gaseous Cu(MeCp)2, name: bis(methylcyclopentadienyl)copper by G0W0@ωB97X-D3(BJ)//ωB97X-D3(BJ) (remark: not checked against measurements) → vertical ionization energy from occupied level 7 (counted from the HOMO, degenerate levels as one) 9.4 eV, vertical ionization energy from occupied level 8 (counted from the HOMO, degenerate levels as one) 10.0 eV, vertical ionization energy from occupied level 9 (counted from the HOMO, degenerate levels as one) 10.0 eV, vertical ionization energy from occupied level 10 (counted from the HOMO, degenerate levels as one) 10.3 eV, vertical ionization energy from occupied level 11 (counted from the HOMO, degenerate levels as one) 10.3 eV, vertical ionization energy from occupied level 12 (counted from the HOMO, degenerate levels as one) 10.5 eV